Crystal & Space group & Method & Result \\
\hline
Ba9Ni & R3m & r²SCAN & volume per atom 59.5 Å³ per atom \\
Tl2MnO4 & Fd-3m & r2SCAN+U & largest atom-resolved magnetic moment 4.10 μB; saturation magnetisation μ_0M_s 0.00 T; absolute spin polarisation at the Fermi level 0.0 %; energy advantage of parallel spin alignment over the best alternative arrangement -22.2 meV per magnetic atom \\
TlAg2CuTe2 & C2/m & r2SCAN+rVV10 & volume per atom 24.9 Å³ per atom \\
ordered MnSe0.25S0.75 & P-43m & HSE06 & calculated Eg 3.11 eV \\